{"compound": "InBi4Se7", "space_group": "P-3m1", "system": "neutral Bi vacancy (site 2 of 2), 36-atom cell", "method": "HSE06+D3(BJ)", "remark": "doubtful: the average over energy may be far from the value at the Fermi level itself, and can even change the other way", "electronic density of states near the Fermi level (within about 0.4 eV) [states/eV per atom]": 0.322}
{"compound": "zeta-Cu10Sn3", "space_group": "P63/m, no. 176", "system": "Li_Cu center (site 1 of 4), 1 in every 20 substituted", "method": "r2SCAN+rVV10", "electronic density of states near the Fermi level (within about 0.4 eV) [states/eV per atom]": 0.208}
{"compound": "Mn4AuC2As", "space_group": "P-6m2, no. 187", "system": "V_C[0] center, 32 atoms per supercell", "method": "HISS", "electronic density of states near the Fermi level (within about 0.4 eV) [states/eV per atom]": 0.343, "spin polarization near the Fermi level [%]": -14.74, "net μ_spin per cell [μ_B]": 53.48, "maximum spin magnetic moment on a single atom [μ_B]": 3.701}
{"compound": "SnGe2", "space_group": "Pmm2", "system": "neutral Ge vacancy (site 8 of 8), 24-atom cell", "method": "DFT (LDA)", "electronic density of states near the Fermi level (within about 0.4 eV) [states/eV per atom]": 0.240}
{"compound": "Y2Zn4GaAl3", "space_group": "P-4m2, no. 115", "method": "DFT (LDA)", "electronic density of states near the Fermi level (within about 0.4 eV) [states/eV per atom]": 0.250}
{"compound": "Fe2Co3", "space_group": "I4/mmm, no. 139", "system": "Fe_Co[0] center (8-fold site), 25 atoms per supercell", "method": "DFT-r2SCAN", "electronic density of states near the Fermi level (within about 0.4 eV) [states/eV per atom]": 0.467, "spin polarization near the Fermi level [%]": -43.98, "net μ_spin per cell [μ_B]": 55.9, "maximum spin magnetic moment on a single atom [μ_B]": 2.903}
{"compound": "Ag2CuAlSe4", "space_group": "I-4, no. 82", "system": "Mg_Cu center, 1 in every 4 substituted", "method": "DFT-r2SCAN", "electronic density of states near the Fermi level (within about 0.4 eV) [states/eV per atom]": 0.585}
{"compound": "AgCu6", "space_group": "I4/mmm, no. 139", "system": "Pt_Ag center, 1 in every 5 substituted", "method": "DFT-r2SCAN", "electronic density of states near the Fermi level (within about 0.4 eV) [states/eV per atom]": 0.277}
{"compound": "Ti8C5O3", "space_group": "R-3m", "method": "vdW-DF-cx", "electronic density of states near the Fermi level (within about 0.4 eV) [states/eV per atom]": 0.357}
{"compound": "MgSc4PtCu2", "space_group": "R-3m, no. 166", "method": "optB88-vdW", "electronic density of states near the Fermi level (within about 0.4 eV) [states/eV per atom]": 0.822}
{"compound": "B11 TiAg", "space_group": "P4/nmm", "method": "r2SCAN+D3(BJ)-ATM", "electronic density of states near the Fermi level (within about 0.4 eV) [states/eV per atom]": 0.509}
{"compound": "Ta2ReS5Se", "space_group": "Cm", "system": "neutral S interstitial, 36-atom cell", "method": "rVV10", "electronic density of states near the Fermi level (within about 0.4 eV) [states/eV per atom]": 0.311}